Q: What does r²SCAN+rVV10 give for a two-dimensional structure of CoTeI (Pmmn, orthorhombic) (1L)?
A: The mean density of states in a window of roughly ±0.2 eV centred on E$_{F}$ is 0.308 states/eV per atom.

Q: What does r²SCAN+D3(BJ) give for the (100) surface of Pd4Au3Sn (I4/mmm) (6.3 Å film)?
A: The mean density of states in a window of roughly ±0.2 eV centred on E$_{F}$ is 0.324 states/eV per atom.

Q: What does DFT (r2SCAN) give for the (001) facet of PtLaGe$_{2}$ (Cmcm, orthorhombic) (thickness t = 8.8 Å)?
A: The mean density of states in a window of roughly ±0.2 eV centred on E$_{F}$ is 0.444 states/eV per atom.

Task: estimate the DFT (r2SCAN) result for Ti4TaAl5 (P2/m).
Answer: mean density of states in a window of roughly ±0.2 eV centred on E$_{F}$ 0.711 states/eV per atom

Q: What does HSEsol+SOC give for Cu$_{2}$BaSi (Pmmn, orthorhombic)?
A: The mean density of states in a window of roughly ±0.2 eV centred on E$_{F}$ is 0.271 states/eV per atom.

Task: estimate the DFT (r2SCAN) result for the (100) facet of Bi$_{2}$In$_{3}$Sr$_{2}$ (C2/m, monoclinic) (thickness t = 5.6 Å).
Answer: mean density of states in a window of roughly ±0.2 eV centred on E$_{F}$ 0.302 states/eV per atom

Q: What does r²SCAN-L give for the (001) facet of CuPd$_{2}$Pt (Cmcm, orthorhombic) (thickness t = 9.6 Å) (remark: doubtful)?
A: The mean density of states in a window of roughly ±0.2 eV centred on E$_{F}$ is 1.454 states/eV per atom.

Task: estimate the hybrid DFT (HSE06) result for GaNi$_{2}$La$_{2}$ (P4/mbm, tetragonal).
Answer: mean density of states in a window of roughly ±0.2 eV centred on E$_{F}$ 0.505 states/eV per atom